When Na<sub>4</sub>Mg<sub>2</sub>SeS<sub>3</sub> in No. 42 (ε = +4.5% along [010], all other strain components zero) is calculated with PBEsol, the energy difference ΔE with respect to the unstrained lattice is 7.000 meV atom⁻¹ and the axial stress under uniaxial loading (tensile positive) is 2.162 GPa. We ran PBE+D3 on HgZn<sub>5</sub>S<sub>6</sub> in No. 156 and found that its electron band mass is 0.15 m₀. We ran r2SCAN+D4 on CsLuC<sub>2</sub>O<sub>6</sub> in No. 15 (ε = +2% along [100], all other strain components zero) and found that its electron band mass is 1.06 m₀. When Sc<sub>2</sub>InGaN<sub>4</sub> in No. 10 is calculated with B3LYP, the calculated VBM–CBM gap is 3.2 eV.